formula	symmetry	case	theory	remark	density of states N(E) averaged over approximately EF ± 0.4 eV [states/eV per atom]
Au2PdSn	I-4m2	Cd substituting for Pd, 1 in 8	r2SCAN+SOC	doubtful	0.390
NbW₃S₆Se₂	#156	neutral W vacancy (site 3 of 3), supercell of 48 atoms	optB88-vdW	-	0.359
Y₆Rh₅Cu	#65	-	HISS	-	0.424
AgCuAl₂	#156	-	r2SCAN	-	0.277